{"compound": "zinc-blende AsGa", "space_group": "#216", "system": "Ga_As–B_Ga, charge -1, spin 1/2, about Cs symmetry, nucleus: As with 4 Ga at 2.45 to 2.46 Å, 4.1 Å from the atom with the most spin, mean of 2 alike", "method": "DFT-HSE06", "remark": "the isotropic part lacks core polarization; in a test radical the isotropic part was over 25% off the all-electron value", "smallest-magnitude principal value of the ⁷⁵As hyperfine tensor [MHz]": 5.36, "intermediate-magnitude principal value of the ⁷⁵As hyperfine tensor [MHz]": 7.09, "⁷⁵As A-tensor principal value A3 (ordered by increasing magnitude) [MHz]": 27.0}